First-principles data

r2SCAN meta-GGA run on orthorhombic B₂O₆SiSr (P2₁2₁2₁) finished: E_f = -2.92 eV/atom